Computed values

Compound  Space group  Case  Theory  Remark  Result  experiment
SrRhO6I  P312  neutral F in an interstitial position (F_i), calculated in a cell of 27 atoms  r2SCAN+rVV10  -  calculated widest gap in the density of states around EF 1.583 eV; calculated energy gap between occupied and unoccupied states 0.171 eV  -
InB4Sb5  Cm  neutral vacancy on the B sublattice (V_B) (site 1 of 2), calculated in a cell of 30 atoms  DFT (r2SCAN)  -  average nearest-neighbor outward relaxation at the defect site -0.078 Å; max. displacement of host atoms 0.356 Å  -
La3Sb2S  P-3m1  -  DFT (PBEsol)  -  volume 30.4 Å^3/atom  -
RbGaF3  P1  -  hybrid DFT (HSE06)  -  calculated widest gap in the density of states around EF 6.091 eV; calculated energy gap between occupied and unoccupied states 6.091 eV  -
Sc2W2C3  C2/m  -  DFT (r2SCAN)  -  cell length a 10.97 Å; unit cell dimension b 3.184 Å; cell parameter along the c axis 5.455 Å; mass density 9.054 g/cc; ⟨dNN⟩ 2.122 Å; lattice parameter β (conventional cell) 108.1 degrees  -
Ag3Al5  P4/mmm  (110) surface, 10.1 Å film  EAM (force field)  -  surface energy σ 0.96 J/m²  -
La4YIn5(1 1 0) surface  P4/mmm  8.1 Å thick layer  DFT (r2SCAN)  -  ⟨dNN⟩ 3.347 Å; shortest interatomic distance 3.186 Å  -
WRh3(3 1 1) surface  Pm-3m  10.4 Å thick layer  hybrid DFT (HSE06)  -  E_vac − EF 4.47 eV  -
In2AlN2As  P3m1  Si on the As site (Si_As), substitution level 1/4  DFT (r2SCAN)  -  cell length a 3.651 Å; cell parameter along the c axis 9.141 Å; ⟨d⟩ from the doped site to its 4 NNs 2.437 Å; ΔV_atom/V_atom -0.258 %  -
Ti2AgCu3  P3m1  (11-20) surface, 5.4 Å film  hybrid DFT (HSE06)  -  density of states within about 0.2 eV of the Fermi energy 0.559 states/eV per atom  -
Ta4CoSi  I422  -  MACE-MPA-0 (machine-learned potential)  without LO-TO splitting  highest phonon wavenumber at q = 0 (without LO–TO splitting) 375 cm^-1  -
Ti5GeSb2(1 0 1) surface  I4/mcm  11.5 Å thick layer  BEEF-vdW  -  density of states within about 0.2 eV of the Fermi energy 1.138 states/eV per atom  -
Cs2CeI6  P-3m1  -  hybrid DFT (HSE06)  -  volume 49.3 Å^3/atom  -
Mg2YAu  F-43m  -  DFT (PBEsol)  -  density of states within about 0.4 eV of the Fermi energy 0.521 states/eV per atom  -
VCrPt6  P4/mmm  -  DFT (PBEsol)  -  net spin moment 0.48 μ_B/atom  -
Sr6LiMgPd6  C2/m  -  DFT (r2SCAN)  -  volume 25.8 Å^3/atom  -
ScTlGeCl6  -  (11-20) film, film thickness ~10 Å, plane indexed on the ordered lattice, Br replacing the outermost Cl atoms  N12-SX  -  ionization potential 7.09 eV  -
MnAl  Pm-3m  -  mBEEF  -  net spin moment 1.68 μ_B/atom  -
4H-Ge  -  Ru substitutional (Ru_Ge) (site 2 of 2), substitution level 1/32  rev-vdW-DF2  doubtful: it includes the strain energy of another functional's geometry  ΔE_sub 1.42 eV  -
SrNi2Ge(11-20) surface  R-3m  6.1 Å thick layer  HISS  -  density of states within about 0.2 eV of the Fermi energy 0.452 states/eV per atom  -
Y5NiAu4(1 0 1) surface  P4/mmm  13.8 Å thick layer  DFT (r2SCAN)  -  surface energy σ 1.20 J/m²  -
CsAlH2  Cmcm  (100) surface, 5.9 Å film  DFT (PBEsol)  -  electron affinity χ 1.23 eV  -
Pt2SSe3  -  sheet  MVS  doubtful  electron affinity χ 4.71 eV  -
Fe2P2O7(0 1 0) surface  C2/m  12.0 Å thick layer  HLE16  -  net spin moment 0.73 μ_B/atom  -
YMnPdSi2  -  (100) film, about 8 Å thick  DFT (PBEsol)  -  E_vac − EF 4.21 eV  -
Ba2YHfO6  Fm-3m  neutral antisite Y on the Ba sublattice (Y_Ba), calculated in a cell of 40 atoms  hybrid DFT (HSE06)  -  density of states within about 0.4 eV of the Fermi energy 0.492 states/eV per atom  -
Ta4NbWP6  Imm2  neutral vacancy on the P sublattice (V_P) (next to 1 Nb and 5 Ta), calculated in a cell of 36 atoms  rev-vdW-DF2  -  density of states within about 0.4 eV of the Fermi energy 0.359 states/eV per atom  -
BaGaAl  P-6m2  (11-20) surface, 17.7 Å film  PBEsol+D3(BJ)  -  density of states within about 0.2 eV of the Fermi energy 0.729 states/eV per atom  -
Rh7Ni  Fm-3m  neutral vacancy on the Rh sublattice (V_Rh) (next to 2 Ni and 10 Rh), 32-atom simulation cell, Ni-rich chemical potentials  SevenNet-l3i5 (machine-learned potential)  -  formation energy 0.94 eV  -
Sr2Cu(1 0 0) surface  I4/mmm  9.5 Å thick layer  DFT (r2SCAN)  -  density of states within about 0.2 eV of the Fermi energy 0.935 states/eV per atom  -
Ni5SnGe  P4/mmm  Si on the Ge site (Si_Ge), substitution level 1/4  optB88-vdW  doubtful: the average over energy may be far from the value at the Fermi level itself, and can even change the other way  density of states within about 0.4 eV of the Fermi energy 0.457 states/eV per atom  -
NiAs-type BaO(11-20) surface  -  7.5 Å thick layer  DFT (r2SCAN)  -  ionization potential 1.86 eV  BaO (Fm-3m): ionisation energy = 5 eV (photoemission threshold)